When tetragonal Be2ZnHgS4 (P-42m) is calculated with DFT-HSE06, the theoretical band gap Eg is 2.97 eV.
We ran TM on trigonal ZnZr (P-3m1) and found that its N(E) within ~0.2 eV of EF is 0.802 states/eV per atom and its average Fermi velocity is 3.286 10⁵ m/s.
We ran BLYP on rhombohedral Mg4ZnSe5 (R3m) and found that its E_f is -1.31 eV atom⁻¹.
When monoclinic BiSbV2O8 (P2) (+1.5% biaxial strain in the (100) plane) is calculated with DFT-PBEsol, the volume is 16.2 Å^3/atom.